At the MACE-MPA-0 (machine-learned potential) level, Sr3Au2Ga4 (C2/m) shows a lowest Γ-point phonon frequency excluding acoustic modes (imaginary reported as negative) of 15.40 cm-1. At the vdW-DF-cx level, neutral nitrogen at an interstitial site in Zn4Pt2Rh (I4/mmm) (calculated in a cell of 28 atoms) shows a density of states N(E) averaged over approximately E_F ± 0.4 eV of 0.299 states/eV per atom. At the revTPSS level, PdSr2O3 (Immm) shows a computed minimum direct band gap of 0.687 eV. At the r²SCAN+D3(BJ)-ATM level, a nitrogen substitutional on oxygen (next to 2 Ca and 3 In) in calcium indium oxide (CaIn2O4) (Cmcm) (1 in every 16 substituted) shows a total spin moment per cell of 1 μB and a maximum local spin moment of 0.688 μB. According to HSE03, the (11-20) surface of HfTiCrN3 (P3m1) (7.7 Å thin film) (remark: not the ground state; doubtful: this k-mesh is coarse for a metal) has a WF of 3.4 eV. According to r²SCAN+D3(BJ), a phosphorus substitutional on tellurium (site 3 of 3) in zirconium tritelluride (ZrTe3) (P21/m) (1 in every 24 substituted) has a unit-cell parameter a of 5.903 Å, a unit-cell edge length b of 3.904 Å, a unit-cell parameter c of 10.26 Å, an average distance from the dopant site to its 4 nearest neighbors of 2.780 Å and a change in average atomic volume of -0.101 %. According to LDA, a neutral Al-on-Ni antisite (next to 6 Al and 4 Ni) in CaNi5Al7 (Imm2) (26-atom cell, from the pure elements) (remark: doubtful: it includes the strain energy of another functional's geometry) has a defect formation energy of -0.3 eV. According to r²SCAN+rVV10, ScIn4GaN6 (P3) has a computed largest energy gap near the Fermi level of 1.193 eV and a computed energy gap between occupied and unoccupied states of 1.193 eV. According to LDA, a free-standing 2D crystal of PtTeSe4 (P-1) (1L nanosheet) has an ionization energy of 5.5 eV. At the PBEsol level, ordered SnHf0.5Zr0.5S3 (Pmc21) shows a m_e* of 0.66 mₑ. According to r2SCAN, a zirconium substitutional on vanadium in VNbCSn (P-3m1) (1 in every 8 substituted) has a density of states N(E) averaged over approximately E_F ± 0.4 eV of 0.558 states/eV per atom. According to PET-OMat-S+D3(BJ) (machine-learned potential), RuAlGa (Fdd2) has an atomic volume of 14 Å3/atom. According to PBEsol, Ir8FeMnTa6 (Immm) has a net magnetic moment μ of 0.1 Bohr magnetons per atom. According to PBEsol, the (10-10) surface of MgZn2F6 (P-31m) (4.4 Å film) has a surface energy σ of 0.7 J m-2. According to r2SCAN, a bismuth substitutional on germanium in La4GeAs2 (I-42d) (1 in every 4 substituted) has a unit-cell parameter a of 9.359 Å, a unit-cell parameter c of 9.270 Å, an average distance from the dopant site to its 8 nearest neighbors of 3.348 Å and a change in average atomic volume of 1.568 %. According to optB88-vdW, the (010) surface of Mo2N3 (Cm) (8.5 Å thin film) (remark: doubtful: it includes the strain energy of another functional's geometry) has a surface energy σ of 2.5 J m-2.